First-principles data

rev-vdW-DF2 gives SiCl3 adsorbed on Ru(0001) a Bader net charge Q_ads of -0.16 e, a change in work function due to adsorption of one adsorbate per 1.02 nm² of -0.04 eV and an upper end of the adsorbate's harmonic vibrational spectrum of 529 cm⁻¹.